Computed values

* CeAgPb(10-10) surface in #186, thickness t = 8.4 Å: PET-OMat-S (machine-learned potential) specific surface energy 0.56 J/m^2
* La3IrPt2 in #12, Pd_{Pt} (site 2 of 2), 1/12 substitution: HSE12s density of states within about 0.4 eV of the Fermi energy 0.504 states/eV per atom
* La2Rh in R-3m: PBEsol (remark: doubtful: it relaxed to a cell whose proportions differ from the given one's by over 8%) elastic stiffness coefficient c13 23.45 GPa, elastic stiffness coefficient c33 21.08 GPa, elastic stiffness coefficient c44 22.42 GPa, isotropic Poisson ratio (VRH) 0.300, longitudinal wave speed c_L in a polycrystal 2.519 km/s, S-wave velocity of the polycrystalline material 1.347 km/s
* RhGa3 in P42/mnm, (100) surface, 9.7 Å film: PET-MAD-S 1.6 (machine-learned potential) specific surface energy 1.45 J/m^2